First-principles data

[r2SCAN] ordered Hf0.5Zr0.5O2 (Pc), tungsten–vacancy complex (W_Hf–V_O), polar orthorhombic phase, alternating Hf/Zr (001) layers, charge state -2, O site coordinated by 2 Zr (2.04–2.16 Å) and 1 Hf (2.13 Å): Bader charge of O (one atom 2.2 Å from the defect's centre) = -1.32 e, Bader charge of Zr (one atom 2.2 Å from the defect's centre) = 2.17 e, Bader charge of O (mean over 2 atoms 2.3 Å from the defect's centre) = -1.31 e, Bader charge of O (one atom 2.4 Å from the defect's centre) = -1.31 e, Bader charge of O (one atom 2.5 Å from the defect's centre) = -1.28 e, Bader charge of Zr (one atom 2.5 Å from the defect's centre) = 2.40 e
[r2SCAN on r2SCAN+rVV10 geometries] pristine (001) facet of m-HfO2, O atom (bonded to N, and to 2 Hf of the surface) of intact adsorbed N2O, 0.95 nm⁻² coverage (remark: the surface is metastable, as it has a lower form): Bader charge of O (ground state) = -0.83 e, Bader charge of O (with the core hole, counting its charge) = -0.51 e, adsorbate's gain of Bader electrons with the core hole (which overstates the charge transfer) = 0.42
[r2SCAN] alpha-alumina (R-3c), hafnium–yttrium complex (Hf_Al–Y_Al), charge state -1: Bader charge of O (one atom 3.6 Å from the defect's centre) = -1.59 e, Bader charge of O (one atom 3.8 Å from the defect's centre) = -1.64 e, Bader charge of O (one atom 4.8 Å from the defect's centre) = -1.66 e
[r2SCAN on r2SCAN+rVV10 geometries] OH-terminated amorphous SiO2 (4.1 OH nm⁻²), surface O atom (bonded to H and Si, and to Zr of the adsorbate; 0.6 Å below the adsorbate-free surface's top heavy atom) beside the adsorbed product of the step O-H* + (O)2Zr(NMe2)2* → (O)3Zr(NMe2)* + HNMe2 (earlier: Zr(NMe2)4 binds at O-H and loses NMe2 as HNMe2, then the grafted group loses NMe2 as HNMe2 to another O-H), 0.69 nm⁻² coverage (remark: one small patch, and a learned potential made the glass; the surface is metastable, as it has a lower form; the product may have lower forms): Bader charge of O (ground state) = -1.49 e, Bader charge of O (with the core hole, counting its charge) = -0.90 e
[r2SCAN] monoclinic zirconia, lanthanum–hydrogen complex (La_Zr–H_i), charge state 0: Bader charge of O (one atom 3.1 Å from the defect's centre) = -1.32 e, Bader charge of O (one atom 3.2 Å from the defect's centre) = -1.35 e, Bader charge of O (one atom 3.4 Å from the defect's centre) = -1.35 e, Bader charge of O (one atom 3.5 Å from the defect's centre) = -1.36 e, Bader charge of O (one atom 3.7 Å from the defect's centre) = -1.30 e, Bader charge of O (one atom 3.9 Å from the defect's centre) = -1.35 e